Simulation summary

TiCl(OH) + Cl⁻ channel of DEA to gaseous TiCl2(OH) by PBE0-D3(BJ)//ωB97X-D3(BJ) (remark: not checked against measurements) => thermochemical threshold Eth(0 K) 1.15 eV
gas-phase dissociative electron attachment e⁻ + BMe2Cl → BMeCl⁻ + CH3 by B2GP-PLYP-D3(BJ)//ωB97X-D3(BJ) (remark: not checked against measurements) => thermochemical threshold Eth(0 K) 3.88 eV
TiOBr + Br⁻ channel of DEA to gaseous TiOBr2 by CCSD(T)//ωB97X-D3(BJ) (remark: not checked against measurements; some of this molecule's thresholds have a large triples correction) => thermochemical threshold Eth(0 K) 0.79 eV
NbCl + Cl⁻ channel of DEA to gaseous NbCl2 by B2GP-PLYP-D3(BJ)//ωB97X-D3(BJ) (remark: not checked against measurements) => thermochemical threshold Eth(0 K) 1.60 eV
gas-phase ion-pair process e⁻ + In(NH2)2 → In(NH2)⁺ + NH2⁻ + e⁻ by PBE0-D3(BJ)//ωB97X-D3(BJ) (remark: not checked against measurements) => thermochemical threshold Eth(0 K) 8.48 eV
dissociative electron attachment to gas-phase CHF2Cl yielding CF2Cl⁻ + H by B2GP-PLYP-D3(BJ)//ωB97X-D3(BJ) (remark: not checked against measurements) => thermochemical threshold Eth(0 K) 2.27 eV
gas-phase dissociative electron attachment e⁻ + tBuCOOH → (CH3)3CCO⁻ + OH, parent molecule: pivalic acid by B2GP-PLYP-D3(BJ)//ωB97X-D3(BJ) (remark: not checked against measurements) => thermochemical threshold Eth(0 K) 4.16 eV
electron-induced dipolar dissociation of gaseous TaH3 into H⁻ and TaH2⁺ by r²SCAN-D4//ωB97X-D3(BJ) (remark: not checked against measurements) => thermochemical threshold Eth(0 K) 9.92 eV
gas-phase ion-pair formation e⁻ + SiMe2(OEt)2 → SiMe2(OEt)⁺ + OEt⁻ + e⁻ by B2GP-PLYP-D3(BJ)//ωB97X-D3(BJ) (remark: not checked against measurements) => thermochemical threshold Eth(0 K) 9.39 eV
dissociative (e,2e) reaction of gas-phase CHBr leading to neutral CH and the Br⁺ ion by r²SCAN-D4//ωB97X-D3(BJ) (remark: a ground state's spin is unsure) => thermochemical threshold Eth(0 K) 15.48 eV
the gas-phase ion-pair formation e⁻ + AlH3(SMe2) → AlH2(SMe2)⁺ + H⁻ + e⁻ by PBE0-D3(BJ)//ωB97X-D3(BJ) (remark: not checked against measurements) => thermochemical threshold Eth(0 K) 8.45 eV
gas-phase dissociative electron attachment e⁻ + CH2SiMe3 → CH3Si(CH2)CH3 + CH3⁻, parent molecule: trimethylsilylmethyl radical by B2GP-PLYP-D3(BJ)//ωB97X-D3(BJ) (remark: not checked against measurements) => thermochemical threshold Eth(0 K) 2.30 eV
gas-phase dissociative ionization e⁻ + 1,4-C6H4(NH2)2 → C6H6N⁺ (SMILES Nc1cc[c]cc1) + NH2 + 2 e⁻, parent molecule: 1,4-diaminobenzene by PBE0-D3(BJ)//ωB97X-D3(BJ) => thermochemical threshold Eth(0 K) 11.87 eV
electron-induced dipolar dissociation of gaseous SiCl(OH)3 into Cl⁻ and Si(OH)3⁺ by PBE0-D3(BJ)//ωB97X-D3(BJ) (remark: not checked against measurements) => thermochemical threshold Eth(0 K) 8.26 eV
gas-phase dissociative electron attachment e⁻ + Se(SiMe3)F → SeF⁻ + SiMe3 by PBE0-D3(BJ)//ωB97X-D3(BJ) (remark: not checked against measurements) => thermochemical threshold Eth(0 K) 1.13 eV
gas-phase ion-pair formation e⁻ + MgH(OEt) → Mg(OEt)⁺ + H⁻ + e⁻ by r²SCAN-D4//ωB97X-D3(BJ) (remark: not checked against measurements) => thermochemical threshold Eth(0 K) 9.49 eV
gas-phase dissociative ionization e⁻ + SeCl(SMe) → Se(SMe) + Cl⁺ + 2 e⁻ by r²SCAN-D4//ωB97X-D3(BJ) (remark: not checked against measurements) => thermochemical threshold Eth(0 K) 15.40 eV
dissociative electron attachment to gas-phase GeClBr3 yielding GeBr3⁻ + Cl by PBE0-D3(BJ)//ωB97X-D3(BJ) (remark: not checked against measurements) => thermochemical threshold Eth(0 K) -0.16 eV
the gas-phase dissociative electron attachment e⁻ + PtCl(CO) → PtCl⁻ + CO by CCSD(T)//ωB97X-D3(BJ) (remark: not checked against measurements) => thermochemical threshold Eth(0 K) 0.17 eV
the gas-phase dissociative electron attachment e⁻ + LaF → La⁻ + F by ωB97M-V//ωB97X-D3(BJ) (remark: not checked against measurements; spin-contaminated; an atom's spin-orbit lowering may be too small) => thermochemical threshold Eth(0 K) 6.45 eV
dissociative electron attachment to gas-phase MoF3Cl3 yielding MoF3Cl2⁻ + Cl by PBE0-D3(BJ)//ωB97X-D3(BJ) (remark: not checked against measurements) => thermochemical threshold Eth(0 K) -1.95 eV
Cr(CO)3⁺ + CO + 2e⁻ channel in electron ionization of gas-phase Cr(CO)4 by PBE0-D3(BJ)//ωB97X-D3(BJ) => thermochemical threshold Eth(0 K) 7.68 eV
reaction AlCl(OSiH3)(g) + e⁻ → Al(OSiH3)⁺(g) + Cl(g) + 2e⁻ by r²SCAN-D4//ωB97X-D3(BJ) (remark: not checked against measurements) => thermochemical threshold Eth(0 K) 11.96 eV
gas-phase dissociative ionization e⁻ + SiMe2Br → SiMeBr + CH3⁺ + 2 e⁻ by CCSD(T)//ωB97X-D3(BJ) (remark: not checked against measurements) => thermochemical threshold Eth(0 K) 12.16 eV
gas-phase dissociative electron attachment e⁻ + AlCl2(NHMe) → AlCl2⁻ + NHMe by B2GP-PLYP-D3(BJ)//ωB97X-D3(BJ) (remark: not checked against measurements) => thermochemical threshold Eth(0 K) 2.01 eV
the gas-phase dissociative electron attachment e⁻ + SiH2(SMe2) → SiH(SMe2) + H⁻ by B2GP-PLYP-D3(BJ)//ωB97X-D3(BJ) (remark: not checked against measurements) => thermochemical threshold Eth(0 K) 2.65 eV
electron-induced dipolar dissociation of gaseous AlFCl into Cl⁻ and AlF⁺ by B2GP-PLYP-D3(BJ)//ωB97X-D3(BJ) (remark: not checked against measurements) => thermochemical threshold Eth(0 K) 8.95 eV
the gas-phase ion-pair formation e⁻ + Fe(dmbd)(CO)2 → Fe(dmbd)(CO)⁻ + CO⁺ + e⁻, dmbd: 2,3-dimethylbutadiene by ωB97M-V//ωB97X-D3(BJ) (remark: not checked against measurements; a ground state's spin is unsure) => thermochemical threshold Eth(0 K) 14.56 eV
gas-phase dissociative ionization e⁻ + ScCl3(NCMe) → ScCl3 + MeCN⁺ + 2 e⁻, NCMe: acetonitrile by PBE0-D3(BJ)//ωB97X-D3(BJ) (remark: not checked against measurements) => thermochemical threshold Eth(0 K) 13.16 eV
formation of the CO⁺/Co(SiH3)⁻ ion pair in electron collisions with free Co(SiH3)(CO) molecules by PBE0-D3(BJ)//ωB97X-D3(BJ) (remark: not checked against measurements; the double hybrid and the other functionals disagree; a ground state's spin is unsure) => thermochemical threshold Eth(0 K) 14.53 eV
reaction CrO2Cl2(g) + e⁻ → CrO2Cl⁺(g) + Cl(g) + 2e⁻ by PBE0-D3(BJ)//ωB97X-D3(BJ) (remark: not checked against measurements) => thermochemical threshold Eth(0 K) 13.63 eV
dissociative electron attachment to gas-phase WHCl3 yielding WCl3⁻ + H by B2GP-PLYP-D3(BJ)//ωB97X-D3(BJ) (remark: not checked against measurements) => thermochemical threshold Eth(0 K) 1.06 eV